Simulation summary

[PET-MAD-S 1.6 (machine-learned potential)] NbMoW5 in Cm: energy of mixing from NbMo6 and NbW6 in the R-3m structure = 1.251 meV/atom